DFT results

With r2SCAN meta-GGA, we obtain for the (110) facet of In2ScYN4 [P4mm, tetragonal] (7.0 Å film) a valence band maximum below the vacuum level of 3.93 eV. With HSEsol, we obtain for the (010) facet of AuLiP2 [C2/m, monoclinic] (4.8 Å film) a valence band maximum below the vacuum level of 5.00 eV. With r2SCAN+D3(BJ), we obtain for an ultrathin sheet of In2Bi2Sb2Te9 [C2/m, monoclinic] (1 layer) a valence band maximum below the vacuum level of 5.25 eV. Calculations on the (100) facet of BiCa4Te2Br [I4/mmm, tetragonal] (9.4 Å film) with DFT (PBEsol) yield a valence band maximum below the vacuum level of 3.93 eV.